Computed values

- Mo(N(CH3)2)4 adsorbed on Si-terminated tetragonal MoSi2(112) precovered with 6.1 Cl per nm², 1.65 nm² cell: rev-vdW-DF2 (remark: the surface itself rearranges; includes a transfer of charge that depends on the cell, and is probably overstated; the search may have missed a lower arrangement of the layer; may include a further rebuilding of the surface) net Bader charge of the adsorbate 0.77 e, work-function difference between the surface with and without the adsorbate -2.07 eV, highest harmonic vibrational frequency of the adsorbate 3054 cm^-1
- alpha-quartz silicon dioxide [P3$_{2}$21], C on the O site next to Mg on the Si site, charge -1, spin 1/2, about C1 symmetry, nucleus: Si with 4 O at 1.60 to 1.63 Å, 2.9 Å from the atom with the most spin: DD-PBE0 on HSE06 geometries (remark: the isotropic part lacks core polarization) Fermi-contact hyperfine coupling a for silicon-29 -12.2 MHz, A$_{dip}$(²⁹Si) (A∥ = A$_{iso}$ + 2A_dip) -2.22 MHz
- 2H-aluminum nitride, Mg on the Al site next to the H interstitial, lowest-energy configuration for each charge state: hybrid DFT (HSE06) (remark: not checked against measurements) formation energy change ΔE$_{form}$ of the defect in charge state 0 for a -1.5% hydrostatic change in cell volume 134 meV, formation energy change ΔE$_{form}$ of the defect in charge state 0 for a +1.5% hydrostatic change in cell volume -133 meV, strain-induced shift in formation energy under -2% in-plane biaxial strain on (001), charge state q = 0 246 meV, strain-induced shift in formation energy under +2% in-plane biaxial strain on (001), charge state q = 0 -274 meV, formation energy at -1% strain under [100] uniaxial stress relative to the unstrained crystal, charge state 0, energetically most favourable orientation 33 meV, formation energy at +1% strain under [100] uniaxial stress relative to the unstrained crystal, charge state 0, energetically most favourable orientation -71 meV
- substrate-free HfO$_{2}$ film with a thickness of 6 cation layers, cut parallel to the (010) plane of the polar Pca21 crystal, bulk P along [001], H$_{2}$O surface density of 3 per 26 Å² on each of the two faces: HSE06 on r2SCAN+rVV10 geometries (remark: not checked against measurements; some molecules are loosely bound and turn easily; sensitive to the arrangement of H) magnitude of the vacuum-level step across the film 0.04 eV, shift in bulk-based ionization potential from the bare-slab value (averaged over both surfaces) -1.36 eV
- CH$_{2}$NH* on Ir(111): rev-vdW-DF2 (remark: this method missed its lab check on binding energies) harmonic free energy of adsorption at 10 Pa and 200 °C -0.52 eV, harmonic free energy of adsorption at 10 Pa and 300 °C -0.24 eV, harmonic free energy of adsorption at 10 Pa and 400 °C 0.04 eV
- SiI(CH$_{3}$)$_{3}$* dissociation to Si(CH$_{3}$)$_{3}$* + I* at the (110) surface of molybdenum: RPBE//rev-vdW-DF2 E$_{TS}$ − E$_{IS}$, with the adsorbed reactant as initial state 0.30 eV, apparent activation energy relative to the gas-phase reactant 0.17 eV
- P2O5-SiO2 glass with an atomic ratio Si:P of 8:1 (model composition Si$_{32}$P$_{4}$O$_{74}$), reaction Si-O + H2 → Si-H + H-O of one molecule with one Si-O bond, transition structure for scission of a representative 1.62 Å bond in a 148° Si–O–Si bridge, target Si bound to 4 O, departing O to 2 Si: r2SCAN+rVV10 (remark: the glass is a bond-switching model) imaginary normal-mode frequency with the remainder of the glass matrix immobilized 671 cm^-1, Si(attacked)–O(leaving) distance 1.92 angstrom, distance between the attacked Si and the attacking H of the molecule 1.64 angstrom, d(H_attacking–H_transferred) 1.18 angstrom, O(leaving)–H(transferred) distance 1.10 angstrom
- clean (110)-oriented RuAl surface, S atom (in FS; bonded to F, and to 2 Ru of the surface) of reacted SF4 (split into FS (on Ru), F (on Al) and 2 × F (on Al and Ru)), adsorption density 1.00 nm⁻²: r2SCAN on r2SCAN+rVV10 geometries (remark: other products may be lower) Bader effective charge of sulfur in the ground state 0.14 e, S Bader charge (core-hole state, incl. hole charge) -0.04 e, adsorbate's uptake of Bader electrons in response to core ionisation (overstates the charge transfer) 1.05
- bare Ge(100) in the p(2×2) buckled-dimer reconstruction, Cl atom (in ClH2Si; bonded to Si) of reacted SiH2Cl2 (split into ClH2Si (on Ge) and Cl (on Ge)), adsorption density 0.78 nm⁻²: HSE06 ΔSCF on r2SCAN+rVV10 geometries (remark: not checked against measurements; other products may be lower) Cl 2p3/2 binding energy minus that of Cl bonded to Si in gaseous SiH$_{2}$Cl$_{2}$ -2.09 eV
- ZrO2 [Pca21], C on Zr's site: r2SCAN with HSE06 band edges (remark: the host's gap may be too narrow; the carriers probably lie mostly on the host's atoms) (2-/0) transition level above the valence band 4.07 eV, (2-/0) transition level below the conduction band 1.43 eV
- substitutional Ga at a top-layer Si site of the Si-terminated CoSi$_{2}$(111) surface: RPBE on rescaled rev-vdW-DF2 geometries (remark: the same calculation in rev-vdW-DF2 missed its lab check on pure metals; the thin clean slab is slightly more stable with its upper planes slid) E$_{form}$(Ga_Si) with respect to GaH$_{3}$(g) − 3/2 H$_{2}$(g) and solid Si -0.91 eV, E$_{seg}$ (vs. equivalent site 6.1 Å deep, negative when this site is preferred) -0.42 eV
- isolated neutral Mg–Mo atom pair, lowest-lying electronic state obtained: scalar-relativistic r2SCAN highest occupied one-electron energy level at an internuclear separation of 0.5 Å -4.61 eV, highest occupied one-electron energy level at an internuclear separation of 0.6 Å -4.96 eV, highest occupied one-electron energy level at an internuclear separation of 0.7 Å -4.63 eV, highest occupied one-electron energy level at an internuclear separation of 0.8 Å -3.61 eV, highest occupied one-electron energy level at an internuclear separation of 0.9 Å -3.79 eV, highest occupied one-electron energy level at an internuclear separation of 1 Å -3.77 eV
- Al at the (21-31) twin boundary in hcp Ru, substituting for Ru, 3.21 solute atoms per nm²: DFT (r2SCAN) nearest-neighbour Al–Ru spacing (minimum) 2.41 angstrom, QTAIM (Bader) atomic charge of the Al solute 2.03 e, additional expansion perpendicular to the boundary plane vs. the clean boundary -0.04 angstrom
- monoclinic ZrO$_{2}$, space group P21/c, with In on 3.12% and Ta on 3.12% of cation sites, 0 GPa, Zr$_{30}$InTaO$_{64}$ quasirandom supercell, single configuration: r2SCAN+rVV10 (remark: not checked against measurements) VRH bulk modulus 167 GPa, modulus of rigidity (Hill average) 92 GPa
- dissociative ionization of gaseous PCl$_{2}$Br into PClBr + Cl⁺ + 2 e⁻ by electron impact: r2SCAN-D4//ωB97X-D3(BJ) (remark: not checked against measurements) minimum energy thermochemically required for the reaction at 0 K 16.23 eV
- methyl-terminated OSG (SiCOH) with Me/Si ≈ 0.33 (Si$_{30}$C$_{10}$O$_{55}$H$_{30}$ cell), reaction Si-O + H2 → Si-H + H-O of one molecule with one Si-O bond, site selected as typical, Si–O distance 1.61 Å, first shell of 4 O for the attacked Si and 2 Si for the leaving O, Si–O–Si = 132°: r2SCAN on r2SCAN+rVV10 geometries (remark: barely checked against measurements; the glass is a bond-switching model; probably about 0.2 eV too low, to judge by coupled cluster on molecules) E$_{TS}$ (vs. free gas + empty glass) 2.73 eV, activation energy E$_{a}$ from the lowest-energy pre-reaction state at the bond 2.76 eV